| crystal | method | calculated gap between filled and empty levels [eV] |
|---|---|---|
| kesterite-type copper zinc tin sulfide | vdW-DF3-opt1 | 0.047 |